LDA predicts that a neutral vacant Al site (VAl) in zinc-blende aluminum arsenide [F-43m, No. 216] (supercell of 32 atoms) (remark: doubtful: the moment doesn't fit the electron count, so bands are partly filled on this k-mesh) has a net magnetic moment of the simulation cell (spin only) of 1.661 μ_B and a largest single-site spin moment (m_max) of 0.114 μ_B.
GGA-PBEsol gives neutral Al on the Zn site (AlZn) in Zn2Ga3AlO8 [R-3m, No. 166] (supercell of 28 atoms) an average outward displacement of the defect's nearest neighbors of -0.120 angstrom and a greatest distance moved by any host atom of 0.132 angstrom.
rev-vdW-DF2 gives a sheet of MnNiTe2 [R3m] (2 layers) a magnetic moment per atom of 0.85 Bohr magnetons per atom.
PBE+D3(BJ) gives Cd6SeSTe4 [P3, No. 143] a bulk modulus K of 45 GPa.
LDA gives CoRhAg2Cu4 [P4/nmm] a magnetic moment per atom of 0.20 Bohr magnetons per atom.
r²SCAN gives the (11-20) surface of CdHgSSe [R3m] (8.5 Å film) a mean NN distance of 2.521 angstrom, a distance between the top and bottom atomic planes of the slab of 6.948 angstrom and a shortest interatomic distance of 2.471 angstrom.
GGA-PBEsol gives the (001) surface plane of AgCu2Sn [Cmcm, No. 63] (11.0 Å thick film) a density of states within about 0.2 eV of the Fermi energy of 0.348 states/eV per atom.
GGA-PBEsol gives the (100) surface plane of MoPt [Pmma, No. 51] (9.0 Å thick film) a vacuum work function of 4.96 eV.
r2SCAN+D4 gives a two-dimensional structure of diindium pentatelluride [Cmc2_1, No. 36] (layer count 1) (remark: doubtful: it includes the strain energy of another functional's geometry) a formation energy from the elements of -0.24 eV atom⁻¹.
HSE06@PBE gives ordered InSe0.5S0.5 [P-6m2, No. 187] a computed largest energy gap near the Fermi level of 1.102 eV and a computed E_gap (HOMO-LUMO) of 1.102 eV.
r2SCAN+SOC gives ordered Hf0.6Zr0.4C [R-3m, No. 166] a density of states within about 0.4 eV of the Fermi energy of 0.130 states/eV per atom.
PET-MAD-S 1.6 (machine-learned potential) gives Bi at the Te position (BiTe) in Sb2Se2Te [R3m, No. 160] (site fraction 1/7) (remark: doubtful: it includes the strain energy of another functional's geometry) a substitutional energy of 0.43 eV.